Task: estimate the r²SCAN+rVV10 result for La2Cu5Zn12 (R-3m).
Answer: calculated density 7.85 g/cc, energy above the convex hull of competing phases 20 meV atom⁻¹, atomization energy per atom 2.86 eV atom⁻¹ and DOS at the Fermi level 0.39 per eV per atom

Task: estimate the r2SCAN meta-GGA result for hexagonal Al₂CaO₄.
Answer: calculated density 2.94 g/cc, energy above the convex hull of competing phases 20 meV atom⁻¹ and atomization energy per atom 6.25 eV atom⁻¹
When Al2CaO4 (P21/c) is measured, the density is 2.981 g/cm³ (298 K).

Q: What does r²SCAN+rVV10 give for Rh₂CdO₄ (Fd3̄m)?
A: The calculated density is 7.53 g/cc, the energy above the convex hull of competing phases is -31 meV atom⁻¹ and the atomization energy per atom is 4.56 eV atom⁻¹.

Q: What does r2SCAN meta-GGA give for Al₂Ta (Pnma)?
A: The calculated density is 8.13 g/cc, the energy above the convex hull of competing phases is 40 meV atom⁻¹, the atomization energy per atom is 5.36 eV atom⁻¹ and the DOS at the Fermi level is 0.42 per eV per atom.

Q: What does r2SCAN meta-GGA give for TiFe₂O₅ (Cmcm)?
A: The calculated density is 4.39 g/cc, the energy above the convex hull of competing phases is 37 meV atom⁻¹ and the atomization energy per atom is 5.79 eV atom⁻¹.
Experimentally, TiFe2O5 (Cmcm) has a density of 4.39 g/cm³ (pseudobrookite, calculated from unit cell, X-ray).

Q: What does r2SCAN meta-GGA give for InMgLi₂ (Fm3̄m)?
A: The calculated density is 3.42 g/cc, the energy above the convex hull of competing phases is 23 meV atom⁻¹, the atomization energy per atom is 2.09 eV atom⁻¹ and the DOS at the Fermi level is 0.29 per eV per atom.

Task: estimate the r²SCAN0 result for VZr₁₅Ca₁₆O₄₈ (P1̄).
Answer: calculated density 4.66 g/cc and energy above the convex hull of competing phases 7 meV atom⁻¹

Task: estimate the r2SCAN meta-GGA result for Ru₂Ta (Pnma).
Answer: calculated density 14.11 g/cc, energy above the convex hull of competing phases 41 meV atom⁻¹, atomization energy per atom 7.17 eV atom⁻¹ and DOS at the Fermi level 0.62 per eV per atom